First-principles data

A silicon-on-hafnium substitution paired with a silicon-on-hafnium substitution (Si_Hf–Si_Hf) in ferroelectric orthorhombic hafnium oxide (charge +1, spin 1/2, about C1 symmetry, nucleus: Hf with 7 O at 2.04 to 2.32 Å, 2.32 Å from the atom with the most spin) was studied in HSE06 hybrid DFT (remark: a lower, rearranged state exists; the electron may be partly the host's own; the isotropic part lacks core polarization), where its ¹⁷⁷Hf Fermi contact hyperfine interaction equals -10.6 MHz and its ¹⁷⁷Hf dipolar HFC A_dip (A∥ = A_iso + 2A_dip) equals -0.51 MHz. An yttrium-on-zirconium substitution paired with a tantalum-on-hafnium substitution (Y_Zr–Ta_Hf) in ordered Hf0.5Zr0.5O2 [Pc] (polar orthorhombic phase, Hf and Zr in alternate (001) planes, charge +1, spin 1/2, about C1 symmetry, nucleus: Hf with 7 O at 2.05 to 2.21 Å, 2.16 Å from the atom with the most spin) was studied in r2SCAN on HSE06 geometries (remark: a lower, rearranged state exists; the isotropic part lacks core polarization), where its ¹⁷⁷Hf Fermi contact hyperfine interaction equals -19.2 MHz and its ¹⁷⁷Hf dipolar HFC A_dip (A∥ = A_iso + 2A_dip) equals 0.57 MHz.